DFT results

Y2Sc2AlIn3N8 in P2, -1.5% uniaxial strain along [001]
functional: PBE
computed Eg^dir: 1.070 eV